First-principles data

formula  symmetry  functional  remark  E$_{mix}$ (ref. BaNiGa$_{2}$ and BaCoGa$_{2}$, both Cmcm) [meV/atom]
Ba$_{4}$Co$_{3}$NiGa$_{8}$  Cm  r2SCAN+rVV10  doubtful: it includes the strain energy of another functional's geometry  -0.335